Computed values

* monoclinic HfO2 in P21/c, interstitial Ta, net spin 1 μB at charge +4 and 0 μB at charge +3: HISS (remark: the spin is unsure; an unsure charge correction; such barriers missed their lab check, and real ones can be far lower) classical electron capture barrier at charge +4 from the configuration coordinate diagram 1.45 eV, Marcus barrier for electron capture in charge state +4 1.25 eV